Simulation summary

* La5AlO9 in P3m1: PBEsol formation energy -3.24 eV/atom
* cotunnite (lead dichloride), uniaxial strain ∥ [100]: -1.6%: PBEsol calculated band gap 3.71 eV; vs expt.: unstrained PbCl2 (orthorhombic, Pnma): band gap 4.86 eV (5 K, from n=1 and n=2 excitons, assumed hydrogenic, exciton series)
* monoclinic Sb6SeTe8 in Cm, #8: PBE+D3(BJ) shortest distance from Se to its first shell of neighbours 2.798 Å, longest distance from Se to its first shell of neighbours 2.847 Å
* orthorhombic Ba2ZrTiO6 in Pmm2, #25: SevenNet-l3i5+D3(BJ) (machine-learned potential) volume 14.2 Å³/atom
* cubic Cs2NaFeF6 in Fm-3m, #225: CHGNet 0.3.0 (machine-learned potential) bulk modulus 34 GPa
* orthorhombic Ca3PbF8 in Cmmm, #65: PET-MAD-S 1.6 (machine-learned potential) (remark: without LO-TO splitting) highest zone-center phonon frequency 370 cm-1
* monoclinic CdHgCl2Br2 in P21/m, #11, uniaxial strain ∥ [010]: +1.6%: HSE06@PBE calculated smallest direct gap 3.193 eV
* orthorhombic K2FeGaF7 in Imma, #74: PBE+U lattice constant a 7.694 Å, lattice constant b 10.83 Å, lattice constant c 8.036 Å
* orthorhombic dichromium pentoxide in Pmmn, #59: rev-vdW-DF2 (remark: doubtful) volume 12.8 Å³/atom
* Ga4Al2P5As in Pmm2, -1.5% uniaxial strain along [010]: PET-OMAD-S (machine-learned potential) volume 20.5 Å³/atom
* monoclinic SnGeGaSb3Te8 in Pm, #6, uniaxial strain ∥ [010]: -2.4%: PBE+D3(BJ) density of states within about 0.4 eV of the Fermi level 0.392 states/eV per atom, uniaxial stress, positive in tension -1.158 GPa
* tetragonal manganese(II) selenide in I-4m2, #119: PBE net magnetic moment 0.00 μB/atom
* trigonal Mo2S2SeTe in P3m1, #156, uniaxial strain ∥ [0001]: -1%: PBE0@PBE calculated smallest direct gap 1.772 eV
* zinc-blende mercuric selenide: PBEsol density 8.020 g/cm³, mean distance to the nearest neighbour 2.659 Å, lattice constant a 6.141 Å, mean distance from the Hg site to its 4 nearest neighbours 2.659 Å; vs expt.: density 8.239 g/cm³ (tiemannite, X-ray), a = 6.08 Å (zincblende)
* rhombohedral ordered K0.5Na0.5F in R-3m, #166: PBE density 2.558 g/cm³, mean distance to the nearest neighbour 2.484 Å, lattice constant a 3.565 Å, lattice constant c 17.72 Å, mean distance from the K site to its 6 nearest neighbours 2.642 Å
* hexagonal Hf3Si3N8 in P-6, #174: vdW-DF2 (remark: doubtful: it includes the strain energy of another functional's geometry) formation energy -1.36 eV/atom
* hexagonal ordered CdS0.5Se0.5 in P-6m2, #187, (0001) plane strained biaxially by +2.4%: PBEsol+D3(BJ) energy relative to the unstrained cell 9.043 meV/atom, mean in-plane stress, positive in tension 2.726 GPa
* MgHgS2 in R3m: PET-MAD-S 1.6 (machine-learned potential) (remark: without LO-TO splitting) highest zone-center phonon frequency 333 cm-1
* tetragonal ZnSbAsO in P4/nmm, #129, at a pressure of 3 GPa: r2SCAN lattice constant a 3.859 Å, lattice constant c 8.838 Å, density 7.016 g/cm³, mean distance to the nearest neighbour 2.388 Å
* monoclinic V4O3F9 in C2, #5: PBE+U volume 13.8 Å³/atom
* MoReS4, sheet, +1% biaxial strain in its plane: PBE work function 4.43 eV
* SnSi2 in Imm2, +1.12% shear strain between [010] and [001]: PBE0@PBE calculated smallest direct gap 1.860 eV
* rhombohedral Li5NCl2 in R-3m, #166, at a pressure of 6 GPa: HSEsol calculated smallest direct gap 3.665 eV
* BiSb3Te6, 2D sheet: PBEsol lattice constant a 4.261 Å, lattice constant b 7.393 Å, mean distance to the nearest neighbour 3.009 Å, height between the outermost atoms 7.410 Å